Crystal & System & Method & Remark & Segregation energy ΔE$_{seg}$ measured from the same defect in the bulk Si lattice (negative = attractive) [eV] \\
\hline
diffusion of the pair of substitutional Ge and a vacancy on Si sites along the Σ5 (210)[001] symmetric tilt grain boundary in diamond-cubic Si & charge 0 & PBEsol & not checked against measurements & -1.56 \\